| Formula | System | Functional | Remark | Mean length of the bonds between Si and ligand O [Å] | d_avg(Si–OH) [Å] | Count of donated hydrogen bonds to outer-sphere water | no. of H-bonds accepted from outer H₂O |
|---|---|---|---|---|---|---|---|
| aqueous [Si(H2SiO4)(H3SiO4)(OH)2]⁻ | tetrahedral, singlet, ligand bound by 2 O, protonated at O ×5; ligand, in any protonation state: silicate | B3LYP-D4/C-PCM with 12 explicit outer waters | - | 1.627 | 1.631 | 6 | 8 |
| aqueous [Si(H3SiO4)(OH)3] complex | tetrahedral, singlet, ligand bound by 1 O, protonated at O ×3; ligand, in any protonation state: silicate | B3LYP-D4/C-PCM with 12 explicit outer waters | a structure keeps a stray imaginary mode | 1.628 | 1.633 | 6 | 5 |